First-principles data

Q: What does r²SCAN give for MgCd5Te6 (Pm)?
A: The volume is 35.0 Å^3/atom.

Task: estimate the HISS+SOC result for In2Al2N3P (Cm).
Answer: volume 14.7 Å^3/atom

Q: What does GGA-PBEsol give for CaLaAsTe (R3m)?
A: The volume is 30.0 Å^3/atom.

Task: estimate the r2SCAN-L result for ordered Hf0.5Zr0.5O2 (Cmmm).
Answer: volume 12.7 Å^3/atom

Task: estimate the SevenNet-l3i5 (machine-learned potential) result for K2HfTaO6 (Fm-3m).
Answer: volume 13.8 Å^3/atom

Q: What does DFT-LDA give for Ga4NP2As (I-42m)?
A: The volume is 17.7 Å^3/atom.

Task: estimate the SevenNet-0 (machine-learned potential) result for MnZnSi (P4/nmm) (remark: not the ground state).
Answer: volume 13.8 Å^3/atom

Q: What does optB86b-vdW give for ordered Ga0.2Al0.8As (I-4m2)?
A: The volume is 23.3 Å^3/atom.